{"formula": "Cu2GaAlO4", "sg": "Pnnm", "xc": "GGA-PBEsol", "static dielectric constant": 10}